DFT results

Crystal & Case & Theory & Remark & Reaction energy per molecule (from the uncoated surface and the gas, negative if favourable) [eV] & Reaction energy per area (from the uncoated surface and the gas, negative if favourable) [eV/nm²] \\
\hline
α-Al2O3(0001) hydroxylated to 15.3 bridge-bonded OH per nm² & ordered monolayer of the aminosilane C12H29NSi (O-H* + R-SiMe2(NMe2) → O-SiMe2R* + HNMe2, R = octyl), molecular coverage 2.56 nm⁻², 2 per periodic cell & rev-vdW-DF2 & not checked against measurements & -0.77 & -2.0 \\